{"compound": "rhombohedral Nb6Fe7", "space_group": "R-3m, no. 166", "system": "at 8 gigapascals", "method": "HISS", "net magnetic moment μ [Bohr magnetons per atom]": 1.2}
{"compound": "monoclinic Mn2Fe3Co2Pt", "space_group": "C2/m, no. 12", "system": "under uniaxial strain of +3.6% in the [001] direction", "method": "GGA-PBEsol", "maximum first-shell Mn–neighbour separation r_max [Å]": 2.507, "average strain perpendicular to the loading direction [%]": -1.300}